crystal  symmetry  system  functional  remark  net spin moment of the cell [μB]  largest spin moment on one atom [μB]
MgCd2Zn3Te6  Cm  neutral cadmium vacancy (V(Cd)) (site 1 of 2), supercell of 36 atoms  r2SCAN+D3(BJ)  doubtful: the moment doesn't fit the electron count, so bands are partly filled on this k-mesh  0.750  0.102
seligmannite CuPbAsS3  -  neutral interstitial hydrogen atom (H(i)), supercell of 24 atoms  r2SCAN  -  1  0.310
brownmillerite Sr2In2O5  -  strontium-site potassium (K(Sr)), 12.5% K-doped  r2SCAN+D4  doubtful: the moment doesn't fit the electron count, so bands are partly filled on this k-mesh  0.667  0.109
InAl3PAs3  P3m1  neutral interstitial hydrogen atom (H(i)), supercell of 48 atoms  LDA  doubtful  0.333  0.106
CoFCl  -  neutral Cl vacancy in a sheet, 36-atom cell  TASK  -  35  2.644
Mg3GaAlN4  Cc  neutral magnesium vacancy (V(Mg)) (site 3 of 3), supercell of 36 atoms  r2SCAN  doubtful: the moment doesn't fit the electron count, so bands are partly filled on this k-mesh  0.741  0.292
RbKAlF5  Pmmm  neutral potassium vacancy (V(K)), supercell of 32 atoms  r2SCAN+rVV10  -  1  0.068
rhombohedral LaAlO3  R-3c  aluminum-site palladium (Pd(Al)), 1 of 8 replaced  BLYP+U  -  1  0.580
Mg3IrO6  R-3  Pt substituting for Ir (site 2 of 2), 1 in 4  vdW-DF-C09  not the ground state  4.922  1.076
Ba2Hf3O8  C2/m  oxygen-site phosphorus (P(O)) (site 1 of 3), 1 of 16 replaced  mBJ  -  1  0.396
Mg2Cd3SSe4  Imm2  neutral cadmium vacancy (V(Cd)) (next to 1 S and 3 Se), supercell of 30 atoms  r2SCAN+rVV10  -  1.957  0.336
Ti2MnF9  P-3m1  Zr substituting for Ti, 16.7% Zr  r2SCAN+rVV10  -  18  4.356
InAl6Sb7  R3m  neutral antimony vacancy (V(Sb)) (site 6 of 7), supercell of 42 atoms  r2SCAN  doubtful  0.333  0.062
monoclinic WO3  P21/c  tungsten-site palladium (Pd(W)) (site 1 of 2), 1 of 8 replaced  PBEsol  doubtful: the moment doesn't fit the electron count, so bands are partly filled on this k-mesh  1.335  0.144
CsRbTe  P4/nmm  tellurium-site antimony (Sb(Te)), 1 of 8 replaced  PBEsol  -  1  0.630
NaAgC2N2  R-3m  Hg substituting for Ag, 1 in 4  LDA  doubtful  0.000  0.000
Ba3V2O8  R-3m  oxygen-site arsenic (As(O)) (5-fold site), 1 of 16 replaced  TASK  -  1  0.416
Y4ZnSe3  Pm-3m  zinc-site nickel (Ni(Zn)), 1 of 4 replaced  r2SCAN  doubtful: the moment doesn't fit the electron count, so bands are partly filled on this k-mesh  4.845  0.234
ThFeH6  R-3m  Lu substituting for Th, 1 in 4  TASK  -  1  0.467
geikielite (MgTiO3)  -  magnesium-site tellurium (Te(Mg)), 1 of 8 replaced  PBEsol  -  2  0.216
Ag2IrF6  P-31m  Pb substituting for Ag, 8.33% Pb  HSE03  -  5  0.514
Ba2BiTaO6  C2/m  bismuth-site vanadium, 1 of 4 replaced  r2SCAN+D3(BJ)  -  2  1.620
breathing pyrochlore CuGaCr4S8  -  neutral chromium self-interstitial (Cr(i)), supercell of 28 atoms  Hartree-Fock  not the ground state  30  3.836
TaVO5  Pnma  Ru substituting for Ta, 1 in 4  r2SCAN  -  3.003  1.868